DFT results

| Compound | Symmetry | System | Functional | Remark | Result |
|---|---|---|---|---|---|
| α-alumina | R-3c, rhombohedral | silicon substituting for aluminum (Si(Al)), net spin 1 μB at charge 0 and 0 μB at charge -1, in a metastable form at charge -1 | HSE06 + one-dimensional multiphonon theory | one charge is never the lowest (negative U); near or past the s-wave limit, so it only shows fast capture; such values missed their lab check badly, and real capture can be far faster | electron capture cross section by direct multiphonon emission at room temperature for the defect in charge state 0 6.4e-14 cm²; electron capture cross section by direct multiphonon emission at 150 K for the defect in charge state 0 9e-14 cm²; electron capture cross section by direct multiphonon emission at 450 K for the defect in charge state 0 5.1e-14 cm²; electron trapping coefficient at room temperature via direct multiphonon emission, trap charge state 0 prior to capture 1.2e-06 cm³/s; Ea of the electron capture cross section around 300 K, defect initially in charge state 0 -0.01 eV |
| zinc selenide | - | arsenic substituting for selenium (As(Se)), net spin 1 μB at charge 0 and 0 μB at charge -1 | HSE06 + one-dimensional multiphonon theory | the carrier changes its orbital on the way; from an extrapolated curve; near or past the s-wave limit, so it only shows fast capture; such values missed their lab check badly, and real capture can be far faster | direct multiphonon hole capture cross-section at room temperature, charge state -1 8.8e-14 cm²; direct multiphonon hole capture cross-section at 150 K, charge state -1 5.9e-14 cm²; direct multiphonon hole capture cross-section at 450 K, charge state -1 1e-13 cm²; hole capture coefficient Cp at room temperature by direct multiphonon capture, initial charge state -1 1.1e-06 cm³/s; thermal activation energy of σp near 300 K, hole capture by the defect in charge state -1 0.01 eV |